Computed values

## MgZr$_2$N$_3$ in Pnma
DFT-r2SCAN results
density: 5.95 g/cm³
energy above competing phases: 5 meV/atom
cohesive energy: 6.32 eV/atom
states at Fermi level: 0.16 per eV per atom

## (10$\bar{1}$3)-oriented CrN$_2$ surface in P6$_3$/mmc, non-spin-polarized
DFT-r2SCAN results
surface energy: 2.68 J/m2

## Sc$_2$Ga$_5$RhO$_{12}$ in P$\bar{1}$
DFT-r2SCAN results
formation energy: -2.37 eV/atom

## CoGeTeO$_6$ in P$\bar{4}$2$_1$m
r2SCAN+U results
largest atomic moment: 2.58 μB
size of the spin polarisation at Fermi level: 0.00 %
lead of parallel spins over the best other order: -7.7 meV per magnetic atom

## NaAgSc$_2$O$_4$ in P$\bar{3}$m1
PBEsol with ACBN0's U's results
calculated band gap by ACBN0: 3.68 eV

## BiMnSbSeS$_3$ in Cmc2$_1$
r2SCAN+rVV10 results
shear modulus: 15 GPa
Young's modulus: 40 GPa

## AgTeO$_3$ in P2$_1$/m, nitrogen dopant on an oxygen site
r2SCAN, against HSE06's band edges results
defect's donor level, below the conduction-band bottom: 1.77 eV
dopant acceptor level above the valence-band top: 1.44 eV
defect's deepest level, from the nearer band edge: 1.25 eV

## CsLaIr$_4$Ge$_4$ in P4/nmm
DFT-PBEsol results
shear modulus: 35 GPa
Young's modulus: 87 GPa